Computed values

According to optB88-vdW, bromine on the selenium site (BrSe) (next to 3 Cd and 1 Hg) in Cd₂Hg₂SSe₃ (R3m, rhombohedral) (substituted fraction x = 1/12) (remark: doubtful: it includes the strain energy of another functional's geometry) has a ΔE_sub of -0.14 eV.
At the DFT-r2SCAN level, Nb₃Mo₂CrC₄N₂ (C2/m, monoclinic) (remark: not the ground state; doubtful: it includes the strain energy of another functional's geometry) shows a formation energy from the elements of -0.31 eV atom⁻¹.
According to SevenNet-0 (machine-learned potential), a neutral tin antisite on the silicon site (SnSi) (site 2 of 2) in SnGe₉Si₂ (Cm, monoclinic) (36-atom cell, chemical potentials of the pure elements) has a formation energy E_f of 0.36 eV.
According to AM05, Zr₅Se₃S (Cm, monoclinic) has a D(E) averaged from about 0.4 eV below to about 0.4 eV above E_F of 0.645 states/eV per atom.
At the r2SCAN-L level, Sn substituting for Al (7-fold site) in SrCu2Al3 (Cmcm) (1 in 12) (remark: doubtful: it includes the strain energy of another functional's geometry) shows a ΔE_sub of 0.36 eV.
At the DFT-r2SCAN level, phosphorus on the sulfur site (PS) (next to 3 Cu and 1 Ge) in copper germanium sulfide (Imm2, orthorhombic) (substituted fraction x = 1/15) shows a D(E) averaged from about 0.4 eV below to about 0.4 eV above E_F of 0.196 states/eV per atom.
At the PET-MAD-S 1.6 (machine-learned potential) level, Mg₃Sc₄Al (P4/mmm, tetragonal) (remark: without LO-TO splitting) shows a highest Γ-point phonon frequency of 279 cm⁻¹.
At the MS0 level, the (100) surface plane of InAl₂As₃ (Pmn2₁, orthorhombic) (thickness t = 4.1 Å) (remark: doubtful: it includes the strain energy of another functional's geometry) shows a surface energy of 0.61 J/m^2.
According to DFT-r2SCAN, Mo substituting for Ta in Ba2LuTaO6 (Fm-3m) (1 in 4) has a ΔE_sub of 4.23 eV.
At the DFT-r2SCAN level, hafnium on the niobium site (HfNb) (5-fold site) in γ-Nb₄N₃ (I4/mmm, tetragonal) (substituted fraction x = 1/20) shows a D(E) averaged from about 0.4 eV below to about 0.4 eV above E_F of 0.382 states/eV per atom.
According to rev-vdW-DF2, the (100) surface plane of Nb₆WRh (I4/mmm, tetragonal) (thickness t = 11.4 Å) has a D(E) averaged from about 0.2 eV below to about 0.2 eV above E_F of 1.030 states/eV per atom.
At the r2SCAN+SOC level, the neutral gallium vacancy (Vac_Ga) (next to 4 Ga, 6 Ti and 2 V) in Ti₅VGa₆ (Immm, orthorhombic) (36-atom cell, chemical potentials of the pure elements) (remark: doubtful: it includes the strain energy of another functional's geometry) shows a formation energy E_f of 2.55 eV.
According to WC, the (110) surface of CoCuInBi (Pmc21) (6.4 Å film) has a D(E) averaged from about 0.2 eV below to about 0.2 eV above E_F of 0.826 states/eV per atom, a spin polarization near the Fermi level of -48.36 % and a largest atomic spin magnetic moment of 1.147 Bohr magnetons.
According to DFT-PBEsol, B substituting for C (next to 3 Nb and 3 Zr) in ZrNb3Al2C2 (P3m1) (1 in 8) has a D(E) averaged from about 0.4 eV below to about 0.4 eV above E_F of 0.359 states/eV per atom.
According to MACE-MPA-0+D3(BJ) (machine-learned potential), tin on the germanium site (SnGe) (site 1 of 2) in strontium digermanide (R-3m, rhombohedral) (substituted fraction x = 1/16) has a ΔE_sub of 0.00 eV.
According to vdW-DF-cx, niobium on the tungsten site (NbW) in Ta₂WMoS₈ (P-6m2, hexagonal) (substituted fraction x = 1/4) (remark: doubtful: it includes the strain energy of another functional's geometry) has a ΔE_sub of -0.89 eV.
At the r2SCAN+D3(BJ) level, a 2D sheet of ThOI₂ (R3m, rhombohedral) (4 layers thick) shows an IP of 6.03 eV.
According to SevenNet-l3i5 (machine-learned potential), a neutral chromium antisite on the iron site (CrFe) in CrFe₂Pt₉ (P4/mmm, tetragonal) (48-atom cell, chemical potentials of the pure elements) (remark: not the ground state) has a formation energy E_f of -0.04 eV.
According to DFT-r2SCAN, the neutral gallium vacancy (VGa) (site 4 of 6) in Ga₆N₅Sb (Pm, monoclinic) (24-atom simulation cell) has an average displacement of first-nearest-neighbor atoms away from the defect site of 0.220 angstrom and a maximum host-atom displacement of 0.295 angstrom.
At the PET-OMat-S (machine-learned potential) level, Tl₂CSe₂S (Cc, monoclinic) (remark: doubtful: it relaxed to a cell whose proportions differ from the given one's by over 8%) shows a mean atomic volume of 30.4 Å3/atom.
At the DFT-r2SCAN level, a neutral antimony antisite on the gallium site (SbGa) (next to 1 P and 3 Sb) in Ga₃Al₂P₂Sb₃ (R3m, rhombohedral) (30-atom cell, chemical potentials of the pure elements) shows a formation energy E_f of 2.45 eV.
At the r2SCAN+SOC level, the (100) surface of Sn2HgS3 (I4/mmm) (5.9 Å film) (remark: doubtful: it includes the strain energy of another functional's geometry) shows a surface energy of 0.45 J/m^2.
According to DFT-PBEsol, Ag2Ga4As2SeS3 (C2) has an average distance between Se and its 4 nearest neighbours of 2.542 angstrom and an average distance between S and its 4 nearest neighbours of 2.414 angstrom.
According to DFT-r2SCAN, Ge2Si (Cm) has a calculated maximum gap around the Fermi energy of 0.449 eV and a calculated gap between the highest occupied and lowest unoccupied levels of 0.449 eV.